O at the coincidence interface of Ru(0001) with N-terminated TiN(111) (one solute atom per 1.01 nm², matched at 16:13 surface cells, rotated by 13.9°, TiN strained by 0.3% and 0.3%) was studied in RPBE (remark: the same calculation in r2SCAN missed its lab check; an idealized interface, with no sites tried inside the TiN), where its solute-induced change in the work of separation per solute atom in the Rice-Wang model, solute on the Ru side after fracture (negative = embrittling) equals -2.19 eV. Within PBE0-D3(BJ)//ωB97X-D3(BJ), the gas-phase dissociative electron attachment e⁻ + SiH2(OMe) → SiH2 + OCH3⁻ (remark: not checked against measurements) is found to have a 0 K thermochemical threshold energy of 2.34 eV. atomic O coadsorbed with 6.0 preadsorbed Cl atoms per nm² on Rh(111) (A = 1.01 nm²) was studied in rev-vdW-DF2, where its shortest O–Rh bond length between adsorbate and surface equals 1.96 Å. (cyclopentadienyl)tris(dimethylamido)hafnium adsorbed on a full inhibitor layer of methanesulfonic acid (bound by MeSO3H + NH2* → CH3SO3* + NH3; 3.4 per nm²) on amorphous Si3N4 with 4.3×10¹⁴ cm⁻² NH2 and 4.3×10¹⁴ cm⁻² NH (1.16 nm² periodic slab, gas held at 10 Pa) was studied in transition-state theory on optB88-vdW//r2SCAN+rVV10 (remark: not checked against measurements; one patch of a glass that a learned potential made; the slab has a lower form; with estimated vibrations), where its log10(equilibrium coverage) of the molecularly adsorbed species at 250 °C, as a fraction of sites and with reactions neglected equals -6.2.